Simulation summary

a dielectric-dependent hybrid + spin-orbit coupling predicts that BaTiO3/KNbO3 on Ba0.5Pb0.5Sn0.5Ti0.5O3(001) (remark: this method failed a lab check: barrier for electrons) has a CBO (KNbO3 relative to BaTiO3) of -0.340 eV.
r2SCAN+rVV10 predicts that P31c Si3N4(10-10) on R-3m Bi2Te3(0001) has a work of interfacial separation of 0.72 J m-2, a smallest cross-interface atomic separation of 2.06 Å and an interface dipole of -0.18 eV.
r2SCAN+rVV10 predicts that I41/a BaAu2O4(112) on Pnma Ca3AsN(100) has a work of interfacial separation of 2.85 J m-2, a smallest cross-interface atomic separation of 1.86 Å and an interface dipole of 3.35 eV.
r2SCAN+rVV10 predicts that the Co (0001)/orthorhombic perovskite-type CaZrO3 (001) interface has an equilibrium interfacial distance d0 of 1.50 Å.